Computed values

| Compound | Symmetry | System | Theory | Result |
|---|---|---|---|---|
| CeFeCoP<sub>2</sub> | I-4m2 | - | PBE | atomic volume 15 Å³ per atom |
| PbSn<sub>3</sub>O<sub>4</sub> | - | two-dimensional structure, ε = +2.4% along the shortest lattice translation, zero transverse strain | PBEsol | average nearest-neighbor distance 2.199 Å; vertical height h between the lowest and highest atoms 2.372 Å; shortest Sn–X distance (X in the first shell) 2.152 Å; maximum distance from Sn to its first-shell neighbors 2.301 Å |
| Sc<sub>2</sub>In<sub>2</sub>YN<sub>5</sub> | R3m | - | PBE | hole conductivity effective mass (directional harmonic mean) 0.423 m0 |
| Cs<sub>2</sub>FeCdC<sub>6</sub>N<sub>6</sub> | Fm-3m | under biaxial strain of +1.2% in the (001) plane | PBE | density 3.054 g/cc; average nearest-neighbor distance 1.628 Å; shortest Cs–X distance (X in the first shell) 3.844 Å; maximum distance from Cs to its first-shell neighbors 3.951 Å; strain component in the direction normal to (001) -0.869 % |